Computed values

We ran DFT-PBE on Bi₂Cd₂Ba₂Te [R-3m, rhombohedral] and found that its volume is 38.0 Å³ per atom. We ran a test of r²SCAN+rVV10's magnetic order (no splitting calculated) on K2TaBr6 [P21/c] and found that its mean altermagnetic splitting in HSE06 is 0.000 eV. We ran DFT-r2SCAN on SrPtAl2As [I4mm] and found that its formation energy is -0.99 eV per atom. We ran DFT-r2SCAN on W2MnB2 [Immm] and found that its formation energy is -0.38 eV per atom. When aluminium phosphide (AlP) [Cmc2₁, orthorhombic] is calculated with HISS, the calculated band gap by HISS is 3.22 eV and the calculated excess of the least direct gap over the band gap by HISS is 0.04 eV. Experiment gives AlP (zincblende, F-43m) a band gap of 2.49 eV (0 K, indirect). We ran DFT-r2SCAN on MgBa₂F₆ [I4/mmm, tetragonal] and found that its shear modulus is 37 GPa and its Young's modulus is 94 GPa. We ran DFT-r2SCAN on BeCuMg [P4₁22, tetragonal] and found that its magnetic moment is 0.00 μB per atom. We ran DFT-PBE on RuCl₂F₂ [R-3, rhombohedral] and found that its density is 3.41 g/cm³, its energy above competing phases is 29 meV/atom and its cohesive energy is 3.48 eV/atom.